{"compound": "the reaction CO2* → CO* + O* on Mo/Si-terminated tetragonal MoSi2(110)", "method": "r2SCAN+rVV10//rev-vdW-DF2", "remark": "not checked against measurements", "Δ_rE for separately adsorbed species [eV]": -1.25}
{"compound": "the reaction Co(tmeda)Cl* + Al(CH3)3Cl* → Co(tmeda)(CH3)Cl* + Al(CH3)2Cl* on Al/Co-terminated CoAl(110)", "system": "tmeda: tetramethylethylenediamine", "method": "r2SCAN+rVV10//rev-vdW-DF2", "remark": "the same calculation in rev-vdW-DF2 missed its lab check; the energy of spin polarization is rev-vdW-DF2's; may be too high, as its change with spin is borrowed; a lower minimum lies just before the saddle; only an estimate, as no saddle converged; the slab's lower magnetic state isn't used", "activation energy relative to the separately adsorbed reactants [eV]": 0.59}
{"compound": "gaseous CF3OH", "system": "name: trifluoromethanol", "method": "ωB97M-V without VV10//ωB97X-D3(BJ)", "electric dipole moment [D]": 1.94, "mean static electronic polarizability ⟨α⟩ [Å^3]": 3.41}
{"compound": "monoclinic Pt3Si", "space_group": "C2/m", "method": "RPBE//rev-vdW-DF2", "heat of formation at 298 K from harmonic phonons [eV atom⁻¹]": -0.506}
{"compound": "B2 TlCa", "method": "r2SCAN + Boltzmann transport with electron-phonon scattering", "remark": "this method missed its lab check", "phonon-limited electrical resistivity at 295 K [μΩ cm]": 15.9, "phonon-limited electron mean free path at 295 K, calculated as ρλ divided by the phonon-limited resistivity [nm]": 7.38}
{"compound": "bare GaAs(110)", "system": "band of the Hf-Cl stretch of Cl bonded to Hf (the higher in wavenumber of 2 such; one mode per cell) at the reacting site after the step HfCl4 → HfCl3* + Cl*, 1.4 nm² per periodic cell", "method": "GGA-PBEsol", "remark": "not checked against measurements; the product may have lower forms", "infrared intensity I_⊥ (per cell, field perpendicular to the surface plane) [km/mol]": 26}
{"compound": "NO-covered Co/Si-terminated CoSi(100)", "system": "slab cell with a surface area of 1.17 nm²", "method": "RPBE//rev-vdW-DF2", "remark": "not checked against measurements; the surface itself rearranges", "mean adsorption energy per adsorbate at 10.2 per nm² (negative values mean binding) [eV]": -1.16}
{"compound": "Ni at the W Σ3 (111) symmetric tilt GB with [1-10] tilt axis (bcc)", "system": "A = 0.70 nm² per solute", "method": "RPBE", "remark": "only its sign in r2SCAN was checked against measurements", "solute-induced change in the work of separation per solute atom in the Rice-Wang model, lowest-energy site on either fracture surface (negative = embrittling) [eV]": -0.02}